{"compound": "SrZn2Cl4F2", "space_group": "C2/m", "method": "AM05", "remark": "doubtful: it includes the strain energy of another functional's geometry", "E_mix (ref. SrZn₂F₆ and SrZn₂Cl₆, both C2/m) [meV/atom]": 53.13}